Calculated properties

| Crystal | Symmetry | Theory | Result |
|---|---|---|---|
| GaPt2Zr | Cmcm, no. 63 | DFT-r2SCAN | average volume of platinum atoms by Bader partitioning 21.0 Å^3; average volume of zirconium atoms by Bader partitioning 13.0 Å^3; average volume of gallium atoms by Bader partitioning 11.9 Å^3 |
| Ga2RhSc2 | C2/m, no. 12 | DFT-r2SCAN | average volume of scandium atoms by Bader partitioning 12.0 Å^3; average volume of rhodium atoms by Bader partitioning 23.8 Å^3; average volume of gallium atoms by Bader partitioning 21.9 Å^3 |